Simulation summary

The (100) surface of Cd$_2$Zn$_3$SSe$_4$ in C2, monoclinic (slab thickness = 4.6 Å) was studied in DFT-PBEsol, where its E$_{surf}$ equals 0.61 J m-2.
The (010) surface of InAl$_2$As$_3$ in Cc, monoclinic (slab thickness = 18.5 Å) was studied in DFT (LDA) (remark: doubtful: it includes the strain energy of another functional's geometry), where its E$_{surf}$ equals 0.78 J m-2.
The (100) surface of MoIr$_8$ in I4/mmm, tetragonal (slab thickness = 8.1 Å) was studied in PET-MAD-S 1.6 (machine-learned potential), where its E$_{surf}$ equals 3.06 J m-2.
The (0001) surface of Au$_3$Cu in P6$_3$/mmc, hexagonal (slab thickness = 11.7 Å) was studied in DFT-PBEsol, where its E$_{surf}$ equals 1.03 J m-2.